We ran DFT (r2SCAN) on silicon(IV) sulfide (SiS2) in C2/m (remark: doubtful: it relaxed to a cell whose proportions differ from the given one's by over 8%) and found that its hole mass (harmonic mean over directions) is 1.433 m_e. When C22H12Se4 in P-1 is calculated with DD-RSH-CAM+SOC, the theoretical band gap is 2.90 eV. We ran r2SCAN+D3(BJ) on TaSn3SSe7 in P3m1 (+1% biaxial strain in the (0001) plane) and found that its theoretical band gap is 0.00 eV. We ran SevenNet-0 (machine-learned potential) on Ti3CrC4 in R-3m and found that its elastic constant C44 is 171.4 GPa, its Poisson's ratio (Hill average) is 0.293, its longitudinal speed of sound in a polycrystal is 9.470 km/s, its transverse speed of sound in a polycrystal is 5.128 km/s and its elastic Debye temperature is 799.2 K. We ran DFT-PBEsol on Hf3Cr2C2N3 in R3m and found that its density is 11.17 g/cm³, its mean distance to the nearest neighbour is 2.150 Å, its lattice constant a is 3.134 Å, its lattice constant c is 36.97 Å and its mean distance from the Hf site to its 6 nearest neighbours is 2.244 Å. We ran evGW0@r2SCAN on B4BiAsSb2 in Amm2 and found that its onset of strong absorption (10 per μm) is 3.093 eV, its reflectance at 589 nm is 31.52 %, its refractive index at 589 nm is 3.559, its extinction coefficient at 589 nm is 0.055, its refractive index at 193 nm is 2.193 and its extinction coefficient at 193 nm is 3.184. We ran rVV10 on C3H5P3O8 in Cmc21 and found that its theoretical band gap is 4.67 eV. When Ti2Ir4Ni2B in I4/mmm is calculated with DFT (LDA), the density of states within about 0.2 eV of the Fermi level is 0.627 states/eV per atom. When La2Cr2C3 in C2/m is calculated with GAM, the volume is 15.3 Å³/atom. When CdZnGeO4 in P2/m is calculated with MACE-MPA-0 (machine-learned potential), the formation energy is -1.52 eV/atom. We ran DFT-PBEsol on Cd5HgS3Te3 in Cm (-1.6% biaxial strain in the (001) plane) and found that its volume is 28.9 Å³/atom. We ran hybrid DFT (HSE06) on CaGaAlSe3Te in P1 and found that its electron effective mass is 0.34 m_e. We ran DFT-PBEsol on dilithium cyanamide (Li2CN2) in I4/mmm (+1% biaxial strain in the (001) plane, other dimensions held) and found that its lowest optical phonon at the zone centre (negative if imaginary) is 284.3 cm⁻¹, its mean electronic relative permittivity is 2.739, its long-wavelength refractive index (mean over directions) is 1.655 and its birefringence (extraordinary less ordinary index) is 0.449. We ran DFT-PBEsol on Pd5AuAgIn5 in Cm and found that its density of states within about 0.4 eV of the Fermi level is 0.360 states/eV per atom. When IrSn2 in Fm-3m (-1.5% biaxial strain in the (110) plane) is calculated with MS1, the density of states within about 0.2 eV of the Fermi level is 0.399 states/eV per atom, the mean Fermi velocity is 7.827 10⁵ m/s, the energy relative to the unstrained cell is 5.151 meV/atom and the mean in-plane stress, positive in tension is -2.382 GPa. We ran DFT (r2SCAN) on InGa2Al4N7 in R3m and found that its hole mass (harmonic mean over directions) is 0.777 m_e.